DFT results

HSE gives the Cl_C-C_Si complex in 4H-silicon carbide (4H polytype, charge 0, spin 1/2, on the hexagonal site of C and the quasi-cubic site of Si, about Cs symmetry, nucleus: Si with 4 C at 1.88 to 1.89 Å, 2.65 Å from the atom with the most spin) (remark: the isotropic part lacks core polarization) a principal ²⁹Si hyperfine value (smallest in size) of -22.3 MHz, a principal ²⁹Si hyperfine value (middle in size) of -22.3 MHz and a principal ²⁹Si hyperfine value (largest in size) of -25.7 MHz.
HSE gives the Cr_i-Ga_Si complex in diamond cubic silicon [#227] (charge +1, spin 2, about Cs symmetry, nucleus: Si with 4 Si at 2.33 to 2.41 Å and 1 Cr at 2.54 Å, 2.54 Å from the atom with the most spin) (remark: the isotropic part lacks core polarization) a principal ²⁹Si hyperfine value (smallest in size) of 7.13 MHz, a principal ²⁹Si hyperfine value (middle in size) of 8.65 MHz and a principal ²⁹Si hyperfine value (largest in size) of 10.1 MHz.